First-principles data

In1 N5 Sc4 (Immm), -1.6% (010) biaxial strain | DFT-LDA | V/N 11.0 A^3/atom
AuNi4In3 (P-6m2) | DFT (PBEsol) | formation energy from the elements 0.31 eV/atom